Computed values

formula, case, functional, shortest H(molecule)–H(surface) distance [angstrom], net Bader charge on the adsorbed molecule [e]
bare W(110) surface, "H2 adsorbed on a full inhibitor layer of 1-hexyne (bound by BuCCH → C6H9* + ½ H2; 5.4 per nm²), 1.48 nm² cell", r2SCAN+rVV10, 2.18, -0.02